Calculated properties

Q: What does HSE06 hybrid DFT give for Rb3KNa4S4 [I4mm] (remark: doubtful: it includes the strain energy of another functional's geometry)?
A: The energy of mixing ΔE<sub>mix</sub> (reference states: KNaS and RbNaS, both in space group P4/nmm) is 2.239 meV per atom.